Computed values

Crystal & Space group & Functional & Remark & Formation enthalpy [eV per atom] & experiment \\
\hline
AgInS2 & P-4m2 & RPA@r2SCAN & - & -0.60 & - \\
CuCN & P6mm & HSE06+D3(BJ) & doubtful: it includes the strain energy of another functional's geometry & 0.44 & CuCN (phase not stated): formation enthalpy = 95.1 kJ/mol (298.15 K) \\
ScAu4Zn3 & P4/mmm & DFT (r2SCAN) & - & -0.41 & - \\
ZnLa$_{2}$N$_{2}$ & #139 & SOGGA & - & -1.06 & - \\
ZrSSe & #12 & DFT (LDA) & doubtful: it includes the strain energy of another functional's geometry & -1.48 & - \\
GaAlSb2 & P-4m2 & mBEEF & - & -0.24 & - \\
MnAu5 & Cmmm & r2SCAN+rVV10 & - & -0.15 & - \\
GePb$_{3}$C$_{3}$Sn & #160 & DFT (r2SCAN) & - & 1.06 & - \\
MnGa$_{2}$Al$_{6}$ & #189 & MACE-MPA-0 (machine-learned potential) & - & -0.09 & - \\
MnFeNi$_{4}$Cu$_{2}$N$_{2}$ & #139 & MACE-MPA-0 (machine-learned potential) & not the ground state & -0.08 & - \\
NaClF$_{2}$ & #166 & DFT (r2SCAN) & - & -1.73 & - \\
TiW2NbC2 & Pm & MACE-MPA-0 (machine-learned potential) & - & -0.37 & - \\
BeZn2Se2Te & P3m1 & BEEF-vdW & - & -0.61 & - \\
PtNiCa₂N & P4/mmm & hybrid DFT (HSE06) & - & -0.65 & - \\
IrPS & #198 & PET-OMat-S (machine-learned potential) & - & -0.75 & - \\
BiSbV$_{2}$O$_{8}$ & #3 & DFT (LDA) & - & -2.04 & - \\